hydroxylated α-cristobalite SiO2(101) (single silanols, 4.9 OH/nm²), band of the O-H stretch of OH bonded to Si (4 modes per cell), 1.6 nm² supercell by rev-vdW-DF2 (remark: such values missed their lab check in r2SCAN+rVV10) → mean harmonic wavenumber weighted by IR intensity 3626 1/cm
diamond cubic silicon (space group Fd-3m, No. 227), (Sn_Si–C_i) defect complex, charge 0, Cs symmetry, local vibrational mode: the 2nd highest of 3 by r2SCAN → harmonic frequency 883 1/cm, harmonic wavenumber for a supercell of 64 lattice sites with single-k-point sampling 900 1/cm, harmonic vibrational wavenumber after ¹²C → ¹³C isotopic substitution of the defect's C 858 1/cm, harmonic frequency with one ²⁸Si atom 1.74 Å from the defect's C replaced by ³⁰Si 878 1/cm
gaseous In(OH)⁺, doublet, cation of: hydroxoindium by ωB97X-D3(BJ) → harmonic wave number ν̃ of vibration 1 of 3 in order of increasing energy 455 1/cm, harmonic wave number ν̃ of vibration 2 of 3 in order of increasing energy 829 1/cm, harmonic wave number ν̃ of vibration 3 of 3 in order of increasing energy 3749 1/cm
hydroxylated monoclinic HfO2(-111), with 2.3 terminal OH and 2.3 bridging OH per nm², band of the O-H stretch of OH bonded to Hf (one mode per cell) at the reacting site before the step OH* + aniline → NHPh* + H2O, 1.3 nm² cell by rev-vdW-DF2 (remark: such values missed their lab check in r2SCAN+rVV10) → harmonic vibrational frequency 3684 1/cm
wurtzite aluminum nitride (space group P63mc, No. 186), Al_i, charge +1, Cs symmetry, local vibrational mode: the only one, mostly of atoms other than the defect's Al by HSE06 at r2SCAN's lattice (remark: may lie within the host's longitudinal optical band) → harmonic wavenumber for a supercell of 72 lattice sites 897 1/cm
4H-silicon carbide, (P_Si–N_i) defect complex, 4H polytype, charge 0, Cs symmetry, local vibrational mode: the 3rd highest of 3, mostly of atoms other than the defect's N and P, in a phonon gap by PBEsol at r2SCAN's lattice (remark: its lab check passed, but had no case like this) → harmonic frequency 664 1/cm
diamond(100)-(2×1), with one H on each dimer atom, band of the bend of CH bonded to three C (the higher in wavenumber of 2 such; 24 modes per cell), 1.0 nm² supercell by PBEsol → mean harmonic wavenumber weighted by IR intensity 1190 1/cm
beta-silicon nitride (space group P63/m, No. 176), (Ti_Si–H_i) defect complex, charge -2, Cs symmetry, local vibrational mode: the 2nd highest of 7 by RPBE at r2SCAN's lattice → harmonic wavenumber for a supercell of 84 lattice sites with single-k-point sampling 1562 1/cm
gaseous SO2F⁺, singlet, cation of: fluorodioxosulfur by ωB97X-D3(BJ) → harmonic wave number ν̃ of vibration 1 of 6 in order of increasing energy 449 1/cm, harmonic wave number ν̃ of vibration 2 of 6 in order of increasing energy 473 1/cm, harmonic wave number ν̃ of vibration 3 of 6 in order of increasing energy 482 1/cm, harmonic wave number ν̃ of vibration 4 of 6 in order of increasing energy 972 1/cm, harmonic wave number ν̃ of vibration 5 of 6 in order of increasing energy 1315 1/cm, harmonic wave number ν̃ of vibration 6 of 6 in order of increasing energy 1621 1/cm
hydroxylated α-Al2O3(0001) slab bearing 15.3 bridging OH per square nanometer of surface, band of the O-C stretch of CH3 bonded to O (mixed with the bend of OH bonded to two Al and Hf; one mode per cell) at the reacting site after the step O-H* + Hf(MeCp)2Me(OMe) → O-Hf(MeCp)2(OMe)* + CH4, 1.4 nm² supercell by r2SCAN+rVV10 (remark: such values missed their lab check in r2SCAN+rVV10; the product may have lower forms) → harmonic vibrational frequency 1127 1/cm
InGaZnO4 (IGZO) (space group P2/m, No. 10), (Si_Ga–Zn_Ga) defect complex, Ga and Zn ordered in rows, charge 0, C1 symmetry, local vibrational mode: the 2nd highest of 4 by PBEsol at r2SCAN's lattice (remark: its lab check passed, but had no case like this) → harmonic frequency 835 1/cm
gaseous RuCl2Br⁻, quintet, anion of: bromodichlororuthenium by ωB97X-D3(BJ) → harmonic wave number ν̃ of vibration 1 of 6 in order of increasing energy 56 1/cm, harmonic wave number ν̃ of vibration 2 of 6 in order of increasing energy 65 1/cm, harmonic wave number ν̃ of vibration 3 of 6 in order of increasing energy 79 1/cm, harmonic wave number ν̃ of vibration 4 of 6 in order of increasing energy 220 1/cm, harmonic wave number ν̃ of vibration 5 of 6 in order of increasing energy 308 1/cm, harmonic wave number ν̃ of vibration 6 of 6 in order of increasing energy 322 1/cm
gaseous SeOBr, name: bromooxoselenium by ωB97X-D3(BJ) → harmonic wave number ν̃ of vibration 1 of 3 in order of increasing energy 220 1/cm, harmonic wave number ν̃ of vibration 2 of 3 in order of increasing energy 315 1/cm, harmonic wave number ν̃ of vibration 3 of 3 in order of increasing energy 974 1/cm
Si0.5Ge0.5(100)-(2×1) with the single dangling bond of every dimer atom passivated by H, band of the Ge-H stretch of GeH bonded to Ge and two Si (one mode per cell) at the reacting site after the step Si-H* + Hf(NMe2)4 → Si-Hf(NMe2)3* + HNMe2, 1.2 nm² supercell by rev-vdW-DF2 (remark: one random arrangement of the alloy; the product may have lower forms) → harmonic vibrational frequency 1962 1/cm
clean (0001) surface of ruthenium, band of the twist of NH2 bonded to two Ru (one mode per cell) at the reacting site after the step NH3 → NH2* + H* (NH3 dissociates at a bond to H), 1.0 nm² supercell by rev-vdW-DF2 (remark: such values missed their lab check in r2SCAN+rVV10; the product may have lower forms) → harmonic vibrational frequency 619 1/cm
Ge(100)-(2×1) with the dangling bond of each dimer atom saturated by H, band of the symmetric C-H stretch of CH3 bonded to C (3 modes per cell) at the reacting site after the step Ge-H* + Hf(NEtMe)4 → Ge-Hf(NEtMe)3* + HNEtMe, 1.3 nm² supercell by r2SCAN+rVV10 (remark: the product may have lower forms) → mean harmonic wavenumber weighted by IR intensity 3018 1/cm, anharmonic vibrational frequency in the Morse approximation 2888 1/cm, harmonic wavenumber with deuterium substituted for hydrogen 2167 1/cm
monoclinic ZrO2 (space group P21/c), Mg on Zr's site next to interstitial H, charge -1, C1 symmetry, local vibrational mode: the highest of 2, mainly a stretch of O-H by PBEsol at r2SCAN's lattice (remark: rough, as the stretch pulls hard on its neighbours) → harmonic frequency 2921 1/cm
2H-MoS2 (space group P63/mmc), C on S's site, 2H polytype, at the measured lattice, charge 0, C3v symmetry, local vibrational mode: the 2nd highest of 2 by PBEsol → harmonic frequency 596 1/cm